Computed values

CeSiO4 in I41/amd, (110) surface, 9.9 Å film
functional: GGA-PBEsol
E_vac − E_VBM: 7.42 eV